DFT results

According to r2SCAN+rVV10, (N,N'-diisopropylacetamidinato)copper dimer adsorbed on α-cristobalite SiO2(101) with 4.9 single silanols per nm² (coverage 0.61 per nm², intact) has a shortest hydrogen bond (O-H···N, from the surface's H to the acceptor) of 1.80 Å, a largest change in Cu-N bond length on adsorption of 0.032 Å and a largest change in C-N bond length on adsorption of 0.026 Å.